Compound & Space group & Case & Functional & Remark & Result \\
\hline
LaRh2Ge2 & I4/mmm & r2SCAN structure & DFT (r2SCAN) & - & ballistic conductance per unit area across the (001) plane 0.574 ×10¹⁵ S/m²; ballistic conductance per unit area across the (100) plane 0.360 ×10¹⁵ S/m²; ballistic conductance per unit area across the (110) plane 0.355 ×10¹⁵ S/m²; ballistic conductance per unit area across the (101) plane 0.413 ×10¹⁵ S/m²; ballistic conductance per unit area across the (111) plane 0.389 ×10¹⁵ S/m² \\
α-LiBi & - & - & LAK & not checked against measurements & ballistic conductance per unit area across the (001) plane 0.434 ×10¹⁵ S/m²; ballistic conductance per unit area across the (100) plane 0.768 ×10¹⁵ S/m²; ballistic conductance per unit area across the (110) plane 0.868 ×10¹⁵ S/m²; ballistic conductance per unit area across the (101) plane 0.710 ×10¹⁵ S/m²; ballistic conductance per unit area across the (111) plane 0.835 ×10¹⁵ S/m²; average Sharvin conductance per unit area over all plane orientations 0.747 ×10¹⁵ S/m² \\
full-Heusler Ni$_2$NbGa & - & structure optimized with r2SCAN & r2SCAN+SOC & the lattice has imaginary phonons at 295 K in one or more functionals & ballistic conductance per unit area across the (001) plane 0.575 ×10¹⁵ S/m²; ballistic conductance per unit area across the (110) plane 0.595 ×10¹⁵ S/m²; ballistic conductance per unit area across the (111) plane 0.619 ×10¹⁵ S/m² \\
Ba$_3$Sn$_5$ & Cmcm, no. 63 & r2SCAN-relaxed structure, b < a < c & hybrid DFT (HSE06) & - & ballistic conductance per unit area across the (111) plane 0.186 ×10¹⁵ S/m² \\
Al$_4$Ca & I4/mmm, no. 139 & structure optimized with r2SCAN & hybrid DFT (HSE06) & - & ballistic conductance per unit area across the (001) plane 0.243 ×10¹⁵ S/m²; ballistic conductance per unit area across the (100) plane 0.451 ×10¹⁵ S/m²; ballistic conductance per unit area across the (110) plane 0.452 ×10¹⁵ S/m²; ballistic conductance per unit area across the (101) plane 0.429 ×10¹⁵ S/m²; ballistic conductance per unit area across the (111) plane 0.441 ×10¹⁵ S/m² \\
Re3Ge7 & Cmcm & r2SCAN structure, axes a < b < c & r2SCAN+SOC & - & ballistic conductance per unit area across the (111) plane 0.150 ×10¹⁵ S/m² \\
B2 CaTl & - & structure optimized with r2SCAN & DFT (r2SCAN) & - & ballistic conductance per unit area across the (001) plane 0.526 ×10¹⁵ S/m²; ballistic conductance per unit area across the (110) plane 0.646 ×10¹⁵ S/m²; ballistic conductance per unit area across the (111) plane 0.716 ×10¹⁵ S/m² \\
Ni2SnP & Pnma & r2SCAN structure, axes b < c < a & hybrid DFT (HSE06) & - & ballistic conductance per unit area across the (111) plane 0.573 ×10¹⁵ S/m² \\
MoNi$_3$ & Pmmn, no. 59 & in the setting with a < b & TASK & not checked against measurements & ballistic conductance per unit area across the (111) plane 0.700 ×10¹⁵ S/m²; average Sharvin conductance per unit area over all plane orientations 0.733 ×10¹⁵ S/m² \\
hcp magnesium & P6$_3$/mmc, no. 194 & structure optimized with r2SCAN & DFT (r2SCAN) & - & ballistic conductance per unit area across the (0001) plane 0.711 ×10¹⁵ S/m²; ballistic conductance per unit area across the (10$\bar{1}$0) plane 0.686 ×10¹⁵ S/m²; ballistic conductance per unit area across the (11$\bar{2}$0) plane 0.697 ×10¹⁵ S/m²; ballistic conductance per unit area across the (10$\bar{1}$1) plane 0.709 ×10¹⁵ S/m² \\
CaIrIn$_4$ & Pmma, no. 51 & relaxed using the r2SCAN functional, b the shortest axis and a the longest & DFT-PBEsol & - & ballistic conductance per unit area across the (001) plane 0.210 ×10¹⁵ S/m²; ballistic conductance per unit area across the (100) plane 0.215 ×10¹⁵ S/m²; ballistic conductance per unit area across the (010) plane 0.309 ×10¹⁵ S/m²; ballistic conductance per unit area across the (110) plane 0.295 ×10¹⁵ S/m²; ballistic conductance per unit area across the (101) plane 0.223 ×10¹⁵ S/m²; ballistic conductance per unit area across the (011) plane 0.296 ×10¹⁵ S/m² \\
Pt$_5$AgSi & P4/mmm, no. 123 & - & TASK & not checked against measurements & ballistic conductance per unit area across the (001) plane 0.878 ×10¹⁵ S/m²; ballistic conductance per unit area across the (100) plane 0.860 ×10¹⁵ S/m²; ballistic conductance per unit area across the (110) plane 0.850 ×10¹⁵ S/m²; ballistic conductance per unit area across the (101) plane 0.903 ×10¹⁵ S/m²; ballistic conductance per unit area across the (111) plane 0.857 ×10¹⁵ S/m²; average Sharvin conductance per unit area over all plane orientations 0.887 ×10¹⁵ S/m² \\
Y$_2$MgCu$_2$ & P4/mbm, no. 127 & structure optimized with r2SCAN & r2SCAN+SOC & - & ballistic conductance per unit area across the (001) plane 0.594 ×10¹⁵ S/m²; ballistic conductance per unit area across the (100) plane 0.598 ×10¹⁵ S/m²; ballistic conductance per unit area across the (110) plane 0.587 ×10¹⁵ S/m²; ballistic conductance per unit area across the (101) plane 0.645 ×10¹⁵ S/m²; ballistic conductance per unit area across the (111) plane 0.650 ×10¹⁵ S/m² \\
C54 titanium disilicide & Fddd, no. 70 & a < b < c & r2SCAN+SOC & not checked against measurements & ballistic conductance per unit area across the (001) plane 0.532 ×10¹⁵ S/m²; ballistic conductance per unit area across the (100) plane 0.672 ×10¹⁵ S/m²; ballistic conductance per unit area across the (010) plane 0.592 ×10¹⁵ S/m²; ballistic conductance per unit area across the (110) plane 0.656 ×10¹⁵ S/m²; ballistic conductance per unit area across the (101) plane 0.644 ×10¹⁵ S/m²; ballistic conductance per unit area across the (011) plane 0.610 ×10¹⁵ S/m² \\
C15 ZrMo2 & Fd-3m & - & RPBE & not checked against measurements & ballistic conductance per unit area across the (001) plane 0.618 ×10¹⁵ S/m²; ballistic conductance per unit area across the (110) plane 0.623 ×10¹⁵ S/m²; ballistic conductance per unit area across the (111) plane 0.606 ×10¹⁵ S/m²; average Sharvin conductance per unit area over all plane orientations 0.621 ×10¹⁵ S/m² \\
Sc$_2$Pt & Pnma, no. 62 & r2SCAN-relaxed structure, b < a < c & hybrid DFT (HSE06) & - & ballistic conductance per unit area across the (111) plane 0.333 ×10¹⁵ S/m² \\